Simulation summary

1. In, slab cut parallel to the (001) plane, thickness ≈ 13 Å: LDA work function Φ 4.07 eV
2. Ni, slab cut parallel to the (0001) plane, thickness ≈ 10 Å: vdW-DF2 work function Φ 4.92 eV
3. MoC (P63/mmc), (10-10) surface, 7.6 Å film: PBE work function Φ 4.52 eV; vs experiment: MoC (phase not stated): work function = 3.8 eV
4. PtNiSi2, slab cut parallel to the (010) plane, ca. 12 Å thick, in the ordered crystal's own setting, outermost Pt sites occupied by Pd: PBEsol work function Φ 4.42 eV